Mg2Sc2Co [I4/mmm], at 4 GPa by PBEsol+SOC -> largest orbital moment on one atom, in size 0.031 μB
Ni3Pu [#221] by r2SCAN+SOC -> largest orbital moment on one atom, in size 2.109 μB
CrN4V3 [#166] by PBEsol+SOC -> largest orbital moment on one atom, in size 0.023 μB
Ge2Mn2U [#139] by PBEsol+SOC (remark: doubtful: the run may have ended in a false, metastable or unconverged electronic or spin state) -> largest orbital moment on one atom, in size 2.211 μB
L10 MnPt, +1.5% uniaxial strain along [100] by PBEsol+SOC -> largest orbital moment on one atom, in size 0.039 μB
CrF6Hf [#139], spins alternating (110) planes by PBEsol+SOC (remark: doubtful: differences from other cells or methods may come from unequal k-meshes, smearings or other settings) -> largest orbital moment on one atom, in size 0.020 μB